DFT results

Formula	Space group	Case	Method	Remark	Result
diamond cubic Si	Fd-3m	Sb on Si's site next to interstitial C, charge +2, spin 1/2, about Cs symmetry, nucleus: Si with 4 Si at 2.33 to 2.36 Å, 3.36 Å from the atom with the most spin, mean of 2 alike	DD-PBE0 on HSE06 geometries	-	N↑ − N↓ in the atom's Voronoi cell 0.034 electrons
amorphous InGaZnO_x (In/Ga/Zn molar ratio 2/2/1)	-	Zn atom (bonded to 4 O; 2.49 Å from the defect) at interstitial H (charge -1; as H on metal; nearest metals In at 1.9 Å, In at 2.0 Å, Zn at 2.5 Å, Ga at 2.7 Å and Zn at 3.1 Å)	r²SCAN	not checked against measurements; a learned potential made the glass; usually not the lowest form at this charge; includes a lasting rearrangement of the glass; without the cell's charged background, about 0.2 eV higher per unit of positive charge; with the core hole its sign may differ	initial-state Zn 1s binding energy relative to the average for zinc in the defect-free film 0.04 eV; initial-state contribution to the Zn 1s binding energy shift, referenced to the same atom with no defect present 0.25 eV
Ru at the Σ5 (210)[001] symmetric tilt grain boundary in fcc Ir	-	substitutional at Ir site, 3.03 solute atoms/nm²	r²SCAN	the solute's site lies off the boundary plane	shortest ruthenium-iridium distance 2.59 Å; Bader charge of the Ru solute 0.39 e; Δδn (normal expansion, relative to clean GB) -0.02 Å
silver substituted for nickel at the (110) twin boundary in MnP-structured NiSi	-	most energetically favourable site, 1 impurity atom per 0.68 nm²	r²SCAN	-	nearest Si neighbour distance from the Ag solute 2.44 Å; nearest Ni neighbour distance from the Ag solute 2.66 Å; Bader charge of the Ag solute -0.35 e; silver solute atomic volume from Voronoi analysis 13.5 Å3
4H-SiC(0001), with one OH on each top Si atom	-	ordered monolayer of the silanetriol C18H40O3Si (O-H* + R-Si(OH)3 → O-Si(OH)2R* + H2O, R = octadecyl), 4.88 molecules per nm², 2 per cell	rev-vdW-DF2	on the hexagonally stacked one of this polytype's two terraces; the silanes aren't cross-linked	tail gauche bond count 0 per cell; mean count of surface attachment bonds 1 per molecule; mean bond length between adsorbate Si and surface O 1.69 Å
neutral As atom interacting with a neutral Rh atom in vacuum	-	lowest electronic state found, relative to the separated-atom limit	scalar-relativistic ωB97M-V	not checked against measurements	interaction energy ΔE_int at 0.7 Å 684.6 eV; interaction energy ΔE_int at 0.8 Å 420.2 eV; interaction energy ΔE_int at 0.9 Å 263.9 eV; interaction energy ΔE_int at 1 Å 165.8 eV; interaction energy ΔE_int at 1.1 Å 102.5 eV; interaction energy ΔE_int at 1.2 Å 62.42 eV
SiO2 (amorphous, 4.1 surface OH per nm²)	-	C atom (in a molecule with no bond to the surface; bonded to H and 2 C; one of 3 alike) of intact adsorbed pyridine, surface coverage 0.69 nm⁻²	r2SCAN ΔSCF on r2SCAN+rVV10 geometries	not checked against measurements; one small patch, and a learned potential made the glass; the surface is metastable, as it has a lower form	core-level C 1s binding-energy shift (relative to C bonded to H and 2 C in gaseous pyridine, 1.39 and 1.39 Å from its heavy neighbours) -0.14 eV; initial-state part of the C 1s shift (relative to C bonded to H and 2 C in gaseous pyridine, 1.39 and 1.39 Å from its heavy neighbours) 0.54 eV; final-state (screening) part of the C 1s shift (relative to C bonded to H and 2 C in gaseous pyridine, 1.39 and 1.39 Å from its heavy neighbours) -0.68 eV
gaseous SiMe3(nBu)	-	name: butyltrimethylsilane	ωB97M-V without VV10//ωB97X-D3(BJ)	not checked against measurements	α_iso (static, electronic) 17.2 Å3
gas-phase reaction Al(hfac)(CH3)2 → Al(hfac)(CH2) + CH4	-	hfac: hexafluoroacetylacetonate	PBE0-D3(BJ)	not checked against measurements; a ground state's spin is unsure	reaction enthalpy at 298 K 230.1 kJ mol⁻¹; reaction entropy at 298 K and 1 bar 127 J/(mol K)
van der Waals stack of two oppositely oriented HfS2 monolayers in the AbC AcB arrangement	-	ε_biaxial = -2%, registry given bottom first, anions in caps	rev-vdW-DF2	not checked against measurements	VBM relative to the vacuum level above -6.277 eV; conduction band edge with respect to the vacuum level above the slab -5.436 eV
wurtzite GaN alloyed with B at 16.7% of the cation sites	-	(0001) growth plane, +3% biaxial strain, disorder represented by a single quasi-random Ga40B8N48 supercell	LDA	not checked against measurements	piezoelectric coupling coefficient kt^2 3.4 %
SiH2 adsorbed on β-Si3N4(0001) with 6.0 NH2 and 6.0 NH per nm²	-	coverage 0.67 per nm², intact	r2SCAN+rVV10	not checked against measurements	adsorption energy (negative if bound) -1.87 eV
decomposition CH3OH* → CH2OH* + H* over Ni-terminated δ-Ni2Si(100), indexed with b < a < c	-	-	harmonic transition-state theory on RPBE//rev-vdW-DF2	-	decadic logarithm of the forward rate coefficient in s⁻¹ at 200 °C 1.6; decadic logarithm of the forward rate coefficient in s⁻¹ at 300 °C 3.4; decadic logarithm of the forward rate coefficient in s⁻¹ at 400 °C 4.7; base-10 logarithm of the per-site reverse rate constant in s⁻¹ at 300 °C and unit coverages 9.1; log10 of the fraction of gas-phase collisions with the surface that lead to reaction at 300 °C -10.2
gaseous MoCl5(NEt2)	-	-	PBE0-D3(BJ)	-	d_min(Mo-Cl), central atom to ligand 2.303 Å; maximum Mo-Cl distance between the central atom and its ligands 2.316 Å; Mo-N bond distance, center to ligand 1.928 Å; IAO charge on the central Mo 1.32 e; Bader charge of the central Mo atom 2.33 e
an isolated pair of neutral Mn and Sr atoms	-	lowest electronic state found, spin-unrestricted	scalar-relativistic MP2	unlike r2SCAN's	net number of unpaired spins at a separation of 1.6 Å 1; net number of unpaired spins at a separation of 2.8 Å 7
amorphous InGaZnO_x (In/Ga/Zn molar ratio 5/1/6)	-	O atom (neighbours Zn at 1.94 Å (which has 4 O), Zn at 2.10 Å (5 O), In at 2.13 Å (4 O), In at 2.18 Å (5 O); 2.85 Å from the defect) at interstitial H (charge -1; as H on metal; nearest metals In at 1.9 Å, Zn at 1.9 Å, Zn at 3.0 Å, In at 3.1 Å and In at 3.3 Å)	r²SCAN	such values missed their lab check; a learned potential made the glass; usually not the lowest form at this charge	¹⁷O quadrupole coupling constant (C_Q) 2.44 MHz; electric field gradient asymmetry parameter 0.17
CHC(ads) → CH(ads) + C(ads) on Ru(0001)	-	-	r2SCAN+rVV10//rev-vdW-DF2	the same calculation in rev-vdW-DF2 missed its lab check	ETS − EIS, with the adsorbed reactant as initial state 1.07 eV
electron-impact dissociative attachment of HO2 gas forming OH and O⁻	-	parent molecule: hydroperoxyl radical	CCSD(T)//ωB97X-D3(BJ)	not checked against measurements	thermochemical threshold at 0 K 1.31 eV
Ga-Zn-O in the amorphous phase (Ga:Zn at. ratio 1:5)	-	O atom (of a hydroxyl; neighbours Zn at 2.02 Å (which has 4 O), Zn at 2.11 Å (5 O), Zn at 2.12 Å (4 O); H at 0.968 Å; 0.97 Å from the defect) at interstitial H (charge +1; as a hydroxyl; nearest metals Zn at 2.3 Å, Zn at 2.4 Å, Zn at 2.5 Å, Zn at 2.7 Å and Zn at 2.7 Å)	r2SCAN ΔSCF	a learned potential made the glass; includes a lasting rearrangement of the glass; without the cell's charged background, about 0.2 eV higher per unit of positive charge	ΔEB(O 1s) with respect to the pristine-film O average 1.29 eV
monoclinic HfO2	P21/c	vacancy of Hf next to interstitial H, charge -1, at a 3-fold site of O, C1 symmetry, local vibrational mode: the 3rd highest of 3, shared by the defect's O and H	r²SCAN	its lab check passed, but had no case like this; the structure may be metastable in r2SCAN; the structure changed as it relaxed	harmonic wavenumber shift Δν on substituting ¹⁸O for ¹⁶O at the defect's oxygen site -19.3 cm⁻¹; Δω_harm (¹⁶O → ¹⁸O, one O at 1.47 Å from the defect O) -15.1 cm⁻¹
amorphous InGaZnO4	-	O atom (bonded to 3 In and 1 Ga; 3.47 Å from the defect) at an O vacancy holding two H (charge +2; as one H on metal and a hydroxyl; the missing O was bonded to 1 In, 1 Ga and 1 Zn; nearest metals Zn at 1.9 Å, Ga at 2.0 Å, In at 2.5 Å, Ga at 2.7 Å and Ga at 3.1 Å)	r²SCAN	not checked against measurements; a learned potential made the glass; without the cell's charged background, about 0.2 eV higher per unit of positive charge; with the core hole its sign may differ	initial-state O 1s binding energy relative to the average for oxygen in the defect-free film 0.33 eV; initial-state contribution to the O 1s binding energy shift, referenced to the same atom with no defect present 0.13 eV
Mo(110) slab with a p(2×1) array of O adatoms in threefold-coordinated hollows (½ monolayer)	-	surface Mo atom (bonded to O and 10 Mo, and to N of the adsorbate; 0.9 Å below the adsorbate-free surface's top heavy atom) beside reacted Ta(NMe2)5 (split into C8H24N4Ta (on Mo and O) and C2H6N (on Mo)), surface coverage 0.89 nm⁻²	RPBE ΔSCF on r2SCAN+rVV10 geometries	its lab check passed, but had no case like this; other products may be lower	Mo 3d5/2 binding energy (referenced to the Fermi level, calibrated to one measured line) 228.10 eV; Mo 3d5/2 binding energy shift relative to the substrate peak 0.21 eV
reaction of water with Si(OH)3–CH2SiH3 (model compound for SiC or SiCO) that cleaves the Si–C linkage in aqueous solution	-	adduct-free direct route in pure H₂O, 2 explicit waters in addition to the reactants	ωB97M-V/C-PCM//B3LYP-D4	this method missed its lab check	ΔG‡(25 °C, largest rise from reactants or any earlier minimum) 197.4 kJ mol⁻¹; decadic logarithm of the Eyring–Polanyi rate per bond in s⁻¹ at 25 °C in neat water -21.8
anatase-phase TiO2 with 2 Al substituted for Ti and 2 H inserted interstitially in a cell of 8 formula units	-	stress-free P21 structure, lowest-energy arrangement identified, parent anatase axes, a ≤ b	PBEsol on r2SCAN+rVV10 geometries	this method missed its lab check	optical dielectric constant along the a axis 5.98; b-axis optical permittivity 5.98; high-frequency dielectric constant along c 5.00
polar orthorhombic ZrO2 with Ti substituting for 6.25% of the cations	-	(111)-oriented film at +3% epitaxial strain, biaxial, one Zr30Ti2O64 special quasirandom structure, uniform switching through the t-phase	r2SCAN+rVV10	not checked against measurements; the polar phase is strongly distorted	polarisation switching barrier 21.7 meV per formula unit; energy of the polarization-reversed state with respect to the starting state, for a fixed dopant arrangement 12.7 meV per formula unit; Ps = ΔP/2 along the c axis 38.0 μC/cm²; out-of-plane component of the spontaneous polarization (Ps) 21.5 μC/cm²
aqueous conversion of [TaF(OH)5]⁻ (octahedral, singlet) to [TaOF(OH)3(H2O)]⁻ (octahedral, singlet)	-	water gained or lost referenced to the liquid	ωB97M-V/SMD//B3LYP-D4 with no outer waters	not checked against measurements	standard Gibbs energy change at 25 °C 2.7 kJ mol⁻¹
α-AlF3(01-12) at its sixfold site	-	ligand transfer F* + SiCl4 → Cl* + SiFCl3, which hands Cl to a top Al atom (originally bonded to 6 F; already with 2 Cl in place of as many F), 1.92 nm² cell	ωB97M-V//r2SCAN+rVV10	r2SCAN+rVV10 missed its lab check on barriers; other bonds change too; the ligand ends on another atom; the products lie above the transition state; the saddle covers only part of the step	effective barrier including desorption, defined as the largest rise from any state to a later state 1.28 eV
single Ru adatom on bare CoSi2(111), ending in a Si-Co-Si trilayer	-	-	rev-vdW-DF2	the same calculation in r2SCAN+rVV10 missed its lab check on barriers; functionals disagree on its spin	activation energy for adatom hopping along the easiest direction 2.302 eV
clean tungsten (110) surface	-	reaction [C2H5O]* + MoCl5 → Cl* + [C2H5O]MoCl4 at a full inhibitor layer of ethanol (bound by EtOH → C2H5O* + ½ H2; 6.7 per nm²), supercell area 1.48 nm², p_gas = 10 Pa	transition-state theory on optB88-vdW//r2SCAN+rVV10	not checked against measurements; a lower path may exist; each molecule is taken to wait as the bound ion; from a constrained structure, not a true saddle; with estimated vibrations	log10 of the reactive sticking coefficient at 400 °C -5.4
In-Zn-O in the amorphous phase (In:Zn at. ratio 1:2)	-	In atom (neighbours O at 2.06, 2.08, 2.14, 2.22 and 2.25 Å; nearest metal Zn at 2.97 Å; 4.18 Å from the defect) at an O vacancy (charge +1; the missing O was bonded to 1 In and 2 Zn; nearest metals Zn at 1.9 Å, Zn at 1.9 Å, In at 2.1 Å, Zn at 3.3 Å and Zn at 3.4 Å)	HSE06 on r2SCAN geometries	not checked against measurements; a learned potential made the glass; this method's Ga and In couplings were 30 to 70% too small in two measured radicals; the isotropic part lacks core polarization; this form is never the stable one in HSE06	A_iso(¹¹⁵In) 18.6 MHz; ¹¹⁵In HFCC (smallest-magnitude principal component) 18.0 MHz; principal ¹¹⁵In hyperfine coupling constant of intermediate magnitude 18.3 MHz; ¹¹⁵In HFCC (largest-magnitude principal component) 19.3 MHz
reaction NiCl2(g) + 15/4 SiH3Cl(g) → NiSi2(s) + 1/2 SiCl4(g) + 5/4 SiHCl3(g) + 5 H2(g)	-	-	CCSD(T) with measured sublimation enthalpies and rev-vdW-DF2's formation energy of the solid	-	enthalpy of reaction at 298 K -4.73 eV
gas-phase dissociative electron attachment e⁻ + MoMeCl4 → MoMeCl3 + Cl⁻	-	-	B2GP-PLYP-D3(BJ)//ωB97X-D3(BJ)	not checked against measurements	thermochemical threshold at 0 K -1.27 eV